DFT results

Task: estimate the HSE06 result for monoclinic copper germanium sulfide (11-1) (space group No. 9) (top layer CuGe, then 2 S and CuGe, from the bulk band edges).
Answer: conduction band minimum below the vacuum level 3.97 eV

Q: What does HSE06 give for interstitial B (Bᵢ) diffusion in tetragonal zirconia (q=+3) (remark: With this defect the whole of the smaller supercell can distort from the tetragonal structure, and fall in r2SCAN by 0.2 eV; In earlier runs, with structures that HSE06 relaxed itself, its barrier was 1.13 eV, so r2SCAN's may not suit this or the later methods; this method missed its lab check)?
A: The E_mig (within the (0 0 1) plane) is 1.24 eV.

Q: What does HSE06 give for a N dopant on a S site in Ge₄SeS₃ (space group No. 2) (site 2i at 0.21 0.69 0.15) (remark: further charges may be stable)?
A: The no-phonon line energy for electron trapping by the defect in charge state 0 is 1.45 eV, the reorganization energy for electron capture by the q = 0 defect is 0.45 eV, the avg. phonon energy (e⁻ capture at q = 0) is 40 meV, the S (Huang–Rhys, lower bound) for e⁻ capture at q = 0 is 11.3, the classical electron capture barrier ΔE_b (initial charge 0) is 0.55 eV and the peak emission energy E_em for electron capture at charge 0 (if radiative) is 1.00 eV.

Q: What does HSE06 give for ScAgSe₂ (10-12) (space group No. 164) (top layer Se, then AgSc, from the bulk band edges)?
A: The valence band maximum below the vacuum level is 5.73 eV.

Q: What does HSE06 give for an interstitial H atom in RuBiSe (space group No. 14)?
A: The transition level ε(+/0) measured from the VBM is 0.94 eV and the transition level ε(+/0) measured down from the CBM is 0.00 eV.

Task: estimate the r2SCAN result for AuSmGe (0001) (space group No. 186) (top layer Au, then Ge).
Answer: work function Φ 5.05 eV

Task: estimate the r2SCAN+rVV10 result for Mo₃WSe₈ (space group No. 187).
Answer: nearest-neighbour bond length d(Mo–Se) 2.53 Å and nearest-neighbour bond length d(W–Se) 2.53 Å

Task: estimate the r2SCAN result for a C dopant on an Al site neighboring a Ga dopant on an Al site in corundum (alumina).
Answer: E_b (C_Al••• + Ga_Al× -> (C_Al–Ga_Al)•••, energy cost of separating the pair) 0.17 eV, E_b (C_Al•• + Ga_Al× -> (C_Al–Ga_Al)••, energy cost of separating the pair) 0.21 eV and E_b (C_Al• + Ga_Al× -> (C_Al–Ga_Al)•, energy cost of separating the pair) 0.17 eV

Task: estimate the r2SCAN+U result for Ti₆Ba₂O₁₃ (100) (space group No. 12) (top layer a half-occupied layer of O, then Ba).
Answer: specific surface energy 0.94 J m-2

Task: estimate the HSE06 result for B1 strontium sulfide (100) (top layer SrS, then SrS, from the bulk band edges).
Answer: valence band maximum below the vacuum level 5.17 eV

Q: What does r2SCAN+rVV10 with HSE06 band edges give for an interstitial H atom in SnZn₂Se₄ (space group No. 82)?
A: The unpaired electron number in the q = +1 state is 0.00, the unpaired electron number in the q = 0 state is 1 and the unpaired electron number in the q = -1 state is 0.00.

Q: What does HSE06 give for Sn on the Te site in SnBa₅Te₆ (space group No. 12) (site 4i at 0.26 0 0.74) (remark: further charges may be stable)?
A: The transition level ε(4+/2+) measured from the VBM is 1.07 eV, the transition level ε(4+/2+) measured down from the CBM is 1.23 eV, the transition level ε(2+/0) measured from the VBM is 1.25 eV, the transition level ε(2+/0) measured down from the CBM is 1.05 eV, the transition level ε(0/-) measured from the VBM is 1.40 eV and the transition level ε(0/-) measured down from the CBM is 0.90 eV.

Q: What does HSE06 give for a Ca dopant on a Ga site neighboring an interstitial F atom in gallium nitride (remark: Ca_Ga–F_i(+1) can rearrange into a lower defect; Ca_Ga–F_i can rearrange into a lower defect; F_i can rearrange into a lower defect)?
A: The E_b (Ca_Ga× + Fᵢ• -> (Ca_Ga–Fᵢ)•, energy cost of separating the pair) is 0.81 eV.

Task: estimate the DD-RSH-CAM result for Zn on the P site in ZnSr₂P₂ (space group No. 72) (remark: further charges may be stable).
Answer: transition level ε(3+/2+) measured from the VBM 0.21 eV, transition level ε(3+/2+) measured down from the CBM 1.41 eV, transition level ε(2+/+) measured from the VBM 0.57 eV, transition level ε(2+/+) measured down from the CBM 1.05 eV, transition level ε(+/0) measured from the VBM 1.09 eV and transition level ε(+/0) measured down from the CBM 0.53 eV

Task: estimate the r2SCAN result for L21 InMnNi₂ (111) (top layer Mn, then Ni).
Answer: work function Φ 3.79 eV

Q: What does r2SCAN with HSE06 band edges give for a Zr dopant on a Sc site in double perovskite TaScBa₂O₆ (space group No. 225) (in the growth that favours it most) (remark: further charges may be stable)?
A: The formation energy (E_F = E_g/2) is -1.91 eV.

Q: What does r2SCAN with HSE06 band edges give for F on the Sb site in MgSrSbF (space group No. 129)?
A: The spectral width of the emission at T = 300 K (h⁺ capture, initial q = 0) is 0.38 eV.

Q: What does r2SCAN give for a random substitutional alloy of Mn₃Ag₀.₇₅Cu₀.₂₅N (space group No. 221)?
A: The site-averaged size of the atomic-sphere spin moment on manganese is 3.27 μ_B and the site-averaged size of the atomic-sphere spin moment on nitrogen is 0.07 μ_B.

Q: What does r2SCAN give for Zn₂La₂O₅ (100) (space group No. 62) (top layer 2 O, then O)?
A: The outward shift δz of outer O atoms with respect to mid-slab is -0.15 Å.

Q: What does r2SCAN give for trinickel phosphide (110) (space group No. 82) (top layer 2 Ni, then NiP)?
A: The specific surface energy is 1.44 J m-2.

Task: estimate the r2SCAN+rVV10 with HSE06 band edges result for a Te interstitial in silver indium telluride (space group No. 122) (in the growth that favours it most).
Answer: formation energy (E_F = E_g/2) 1.62 eV

Q: What does r2SCAN+rVV10 with HSE06 band edges give for a Se-site vacancy in AgYBaSe₃ (space group No. 63) (site 8f at 0 0.36 0.05) (remark: further charges may be stable)?
A: The spectral width of the emission at T = 300 K (e⁻ capture, initial q = +1) is 0.39 eV.

Q: What does r2SCAN give for disodium cyanamide (20-1) (space group No. 12) (top layer N, then Na)?
A: The surface LUMO depth below the bulk conduction band minimum is 0.29 eV and the mean tensile surface stress (τ_11 + τ_22)/2 is 0.4 N/m.

Q: What does r2SCAN with HSE06 band edges give for a F dopant on an O site in RhInSr₃O₆ (space group No. 167) (in the growth that favours it most) (remark: further charges may be stable)?
A: The formation energy (E_F = E_g/2) is 1.50 eV.